Calculated properties

At the r2SCAN level, CsReF₈ [P4/nmm, no. 129] (remark: without LO-TO splitting) shows a highest Γ-point phonon frequency of 682 cm⁻¹.
At the r2SCAN level, LiLaS₂ [P2₁/c, no. 14] (remark: without LO-TO splitting) shows a highest Γ-point phonon frequency of 454 cm⁻¹.
At the r2SCAN level, RuAsP [P2/m] (remark: without LO-TO splitting) shows a highest Γ-point phonon frequency of 444 cm⁻¹.
At the r2SCAN+rVV10 level, Na2Pt(OH)6 [P-3] (remark: without LO-TO splitting) shows a highest Γ-point phonon frequency of 3539 cm⁻¹.